First-principles data

Within r2SCAN meta-GGA, Tm10In3Bi3 [P-62m] is found to have a crystallographic density D$_{x}$ of 10.02 g cm⁻³, a decomposition energy ΔE$_{d}$ (compound minus competing phases) of -21 meV/atom and a density of states at the Fermi energy of 0.43 per eV per atom.